Computed values

[r2SCAN+rVV10] BaLaAs2Se6 (space group #14): average electron effective mass = 0.78 m₀
[r2SCAN meta-GGA] Fr2AgCuF6 (space group #139): zz component of the Fr electric-field-gradient tensor in its principal axis system = 0.57 ×10²¹ V/m², Fr quadrupolar asymmetry parameter ηQ = 0.00, zz component of the Ag electric-field-gradient tensor in its principal axis system = -1.05 ×10²¹ V/m², Ag quadrupolar asymmetry parameter ηQ = 0.00, zz component of the Cu electric-field-gradient tensor in its principal axis system = 0.23 ×10²¹ V/m², Cu quadrupolar asymmetry parameter ηQ = 0.00
[r2SCAN meta-GGA] EuRh6Si4 (space group P-6m2): Bader volume averaged over Eu sites = 16.8 Å^3, Bader volume averaged over Rh sites = 16.5 Å^3, Bader volume averaged over Si sites = 11.0 Å^3
[r2SCAN meta-GGA] MgGeP2 (space group P-4m2): shear modulus μ = 34.0 GPa, Young's modulus (Y) = 88.0 GPa, Poisson's ratio = 0.29, ρ_calc = 3.00 g/cm^3, inverse volume compressibility = 71.2 GPa, universal anisotropy factor AU = 1.1 [observed: MgGeP2 (sphalerite, F-43m): density = 2.92 g/cm³ (298 K, X-ray)]